DFT results

With PBEsol, we obtain for K2PbBr6 in I4/m, No. 87 an elastic constant C33 of 22.23 GPa, an elastic constant C44 of 4.62 GPa, a median energy of the optical transitions of 3.918 eV, a Poisson's ratio (Hill average) of 0.350, a longitudinal speed of sound in a polycrystal of 2.127 km/s and a transverse speed of sound in a polycrystal of 1.021 km/s.

With HSE06, we obtain for Ag6Cu in R-3, No. 148 a bulk modulus of 91 GPa.

Calculations on CdP2 (cadmium diphosphide) in R3m, No. 160 with HSE06 (remark: doubtful: it includes the strain energy of another functional's geometry) yield a formation energy of 0.10 eV/atom.

With PBEsol, we obtain for LaTaO4 (lanthanum tantalate) in I41/a, No. 88 (at 20 GPa) a mean electron effective mass of 1.69 m_e.

Calculations on Nb4Mn4Ni4Al3Ga in P-43m with MACE-MPA-0 (machine-learned potential) yield a longitudinal speed of sound in a polycrystal of 5.489 km/s, a transverse speed of sound in a polycrystal of 2.772 km/s and an elastic Debye temperature of 387.9 K.

With PBEsol+DMFT, we obtain for FePd2Ni in P2/m, No. 10 a largest lasting moment of a d shell in the paramagnet of 2.833 μB and a largest instantaneous moment of a d shell of 2.963 μB.

With r²SCAN+SOC, we obtain for MgTa2Pt4Zn in R-3m, No. 166 (constrained to the MgHf2Pt4Zn lattice) (remark: doubtful: a control may not isolate what it is meant to, or may not be quite as described) a density of states within about 0.2 eV of the Fermi level of 0.538 states/eV per atom.

With r²SCAN, we obtain for Rb2Pt3S4 in Fmmm, No. 69 a mean electron effective mass of 0.84 m_e.